Computed values

| Compound | Theory | W-Si distance (new bond in the first product) [Å] | W-Si Mayer bond order (new bond in the first product) | Hirshfeld charge on the W in the first product [e] | H-F distance (new bond in the second product) [Å] | H-F Mayer bond order (new bond in the second product) |
|---|---|---|---|---|---|---|
| gas-phase silylation reaction WOF4 + SiH2Cl2 → WO(SiHCl2)F3 + HF | ωB97X-D3(BJ) | 2.55 | 0.85 | 0.80 | 0.93 | 0.97 |